Calculations on CrFeCo$_{4}$Al$_{2}$ (R$\bar{3}$m) with PBEsol yield a lattice constant a of 3.984 Å and a lattice constant c of 19.50 Å.
Calculations on TiSiO4 (P-421m) with SevenNet-0 (machine-learned potential) yield a bulk modulus of 244 GPa.
Calculations on the (001) face of ScIrGa (Pnma) (7.5 Å thick layer) with PBEsol yield a surface energy of 2.05 J/m².
With r2SCAN+rVV10, we obtain for a Fe-on-Mg substitution in double perovskite MgLa$_{2}$GeO$_{6}$ (sublattice concentration 1/4) a net spin moment of the cell of 4 μB and a largest spin moment on one atom of 3.503 μB.
With PBEsol, we obtain for an Al-on-Ga substitution in Y$_{2}$GaSnGe (P2$_{1}$/m) (sublattice concentration 1/6) a density of states within about 0.4 eV of the Fermi level of 0.542 states/eV per atom.
Calculations on the (010) face of Sr$_{2}$GeO$_{4}$ (Fddd) (10.4 Å thick layer) with MACE-MPA-0 (machine-learned potential) yield a surface energy of 0.96 J/m².
Calculations on a 2D slab of TiMoS$_{4}$ (Cm) (1 monolayer) with r2SCAN+D3(BJ) yield a computed band gap of 0.23 eV.
With PET-OMAD-S (machine-learned potential), we obtain for the (110) face of tetragonal AgGaS$_{2}$ (8.0 Å thick layer) a surface energy of 0.40 J/m².